DFT results

Q: What does BEEF-vdW give for a (10-11)-oriented Ca1 Mg2 O8 P2 surface [P-3, trigonal] (slab thickness = 7.7 Å)?
A: The IP is 6.84 eV.

Q: What does HLE16 give for a (11-20)-oriented Al1 As1 In1 Sb1 surface [P3m1, trigonal] (slab thickness = 10.8 Å)?
A: The IP is 5.91 eV.

Q: What does EV93 give for a (100)-oriented K2 Pd1 S2 surface [Pbam, orthorhombic] (slab thickness = 10.2 Å)?
A: The IP is 3.29 eV.

Task: estimate the hybrid DFT (HSE06) result for a (001)-oriented Hf1 O4 V1 surface [P2_1/c, monoclinic] (slab thickness = 14.6 Å).
Answer: IP 5.26 eV